At the r2SCAN meta-GGA level, ordered Cd0.6Hg0.4Se0.2Te0.8 (R3m) ((10-10)-plane biaxial strain: -1.6%) (remark: without LO-TO splitting) shows a highest zone-center phonon frequency of 168 cm⁻¹.